Simulation summary

amorphous HfO2 on amorphous InGa3Zn2O8, O atom (bonded to 2 Ga at 1.81 to 1.88 Å and 1 Zn at 1.93 Å; 3.2 Å from the defect's centre; 5.6 Å into the amorphous InGa3Zn2O8 from the other interface) at an O vacancy with added N (charge -1; 6.2 Å into the amorphous InGa3Zn2O8 from the interface) in a stack
functional: HSE06 ΔSCF
remark: atoms' shifts narrowly missed their lab check; one small model of the interface; includes a wider rearrangement of the stack
core-level O 1s binding-energy shift (relative to the mean line inside the amorphous InGa3Zn2O8 without the defect): -0.39 eV

amorphous Ga2O3, Ga atom (neighbours O at 1.82, 1.84, 1.87 and 1.87 Å; nearest metal Ga at 3.09 Å; 4.13 Å from the defect) at an O vacancy holding one H (charge 0; as H on metal; the missing O was bonded to 3 Ga; nearest metals Ga at 1.7 Å, Ga at 2.5 Å, Ga at 2.7 Å, Ga at 3.2 Å and Ga at 3.7 Å)
functional: LAK on r²SCAN geometries
remark: not checked against measurements; a learned potential made the glass; the isotropic part lacks core polarization; this form is never the stable one in HSE06
isotropic ⁶⁹Ga hyperfine coupling: 70.5 MHz
principal ⁶⁹Ga hyperfine value (smallest in size): 67.8 MHz
principal ⁶⁹Ga hyperfine value (middle in size): 68.2 MHz
principal ⁶⁹Ga hyperfine value (largest in size): 75.7 MHz

Ti diffusion along the (10-12)[1-210] symmetric tilt grain boundary in hcp Ru
functional: RPBE
remark: the same calculation in r2SCAN missed its lab check
segregation energy from its most stable site in bulk Ru (negative if bound): -0.37 eV

germanium-doped γ-InSe, R3m, with Ge substituting for 2% of the In atoms (3.4×10²⁰ /cm³), bulk layered crystal, periodic array of neutral dopants, site beside 3 Se and 1 In (in its layer's upper half, along z), at the undoped r2SCAN+rVV10 lattice, site symmetry 3m, no spin-orbit coupling
functional: TASK on r²SCAN+rVV10 geometries
remark: not checked against measurements; another form is close in energy, and other methods may prefer it
band velocity relative to the undoped band's (corrected for the array's band folding, conduction band, at the level that one electron per dopant would reach): 0.96
spectral weight kept by the unfolded band (conduction band, at the level that one electron per dopant would reach): 96 %
share of the band on Ge (conduction band, at the level that one electron per dopant would reach): 1.4 %
share of the band on the replaced atom before doping (conduction band, at the level that one electron per dopant would reach): 0.8 %